{"formula": "hexagonal Zn₂Cu₃Sc", "sg": "#194", "xc": "r2SCAN", "nearest-neighbour Cu–Zn distance [Å]": 2.46, "nearest-neighbour Sc–Cu distance [Å]": 2.74}
{"formula": "rhombohedral Pu₃CuLi₄S₈", "sg": "#166", "xc": "r2SCAN", "Vzz(Cu) [×10²¹ V/m²]": 0.32, "EFG asymmetry parameter η at the Cu site": 0.00, "abs(CQ) for Cu [MHz]": 1.70, "highest Cu NQR frequency [MHz]": 0.852}
{"formula": "FeCo", "sg": "P-3m1", "lab value": "FeCo (phase not stated): saturation magnetisation 2.4 T (approximate value, 50% Co)", "xc": "r2SCAN", "spontaneous magnetization [T]": 2.41, "spin polarization at EF [%]": -35}
{"formula": "monoclinic Zr₂HfMgN₄", "sg": "#10", "xc": "r2SCAN", "cell volume per atom [Å³/atom]": 12}
{"formula": "Ba8IrPdAu2", "sg": "P2/m", "xc": "r2SCAN", "enthalpy of formation [eV per atom]": -0.5}
{"formula": "L21 GaMnRu₂", "xc": "r2SCAN", "ratio of absorption cross-section to particle volume for a small sphere suspended in water at wavelengths of 400 to 700 nm [μm²/μm³]": 9.3, "ratio of absorption cross-section to particle volume for a small sphere suspended in water at wavelengths of 700 to 1350 nm [μm²/μm³]": 3.2}
{"formula": "orthorhombic In₂Zn₂Ca₃", "sg": "#65", "xc": "r2SCAN", "energy width ΔE of the hyperbolic window [eV]": 0.00, "⟨ε2^inter⟩ (800–2500 nm)": 26}
{"formula": "trigonal MgLaCsBr₆", "sg": "#163", "xc": "r2SCAN+rVV10", "mean Bader charge on cesium atoms [e]": 0.88, "mean Bader charge on lanthanum atoms [e]": 2.03, "mean Bader charge on magnesium atoms [e]": 1.72, "mean Bader charge on bromine atoms [e]": -0.77}
{"formula": "rhombohedral Sn₃Au₂Pt", "sg": "#167", "xc": "r2SCAN", "N(EF) with SOC [per eV per atom]": 0.34}
{"formula": "monoclinic diyttrium trisulfate", "sg": "#15", "xc": "HSE06", "calculated band gap Eg [eV]": 7.4}
{"formula": "tetragonal BiSn₂La₅", "sg": "#140", "xc": "r2SCAN", "size of the spin moment per lanthanum atom with spin-orbit interaction included [μB]": 0.31, "spin contribution to the total magnetic moment with SOC [μB per formula unit]": 3.76}
{"formula": "In2Sn", "sg": "Fm-3m", "xc": "r2SCAN", "real dielectric function ε1(633 nm)": -11, "ε2 at 633 nm": 17}
{"formula": "monoclinic U₂MgCs₂Se₆", "sg": "#12", "xc": "r2SCAN+rVV10", "g(EF) [per eV per atom]": 0.23}
{"formula": "orthorhombic WTaCsO₆", "sg": "#74", "xc": "r2SCAN shifted to the HSE06 gap", "refractive index along the a axis at 589 nm": 2.20, "refractive index along the b axis at 589 nm": 2.22, "refractive index along the c axis at 589 nm": 2.21}
{"formula": "Tl3Pm2HoSe6", "sg": "C2/m", "xc": "r2SCAN+rVV10", "VB1–VB2 splitting [eV]": 1.02}
{"formula": "cubic Ca₂SrF", "sg": "#227", "xc": "r2SCAN+rVV10", "real dielectric function ε1(633 nm)": -4.3, "ε2 at 633 nm": 4.7}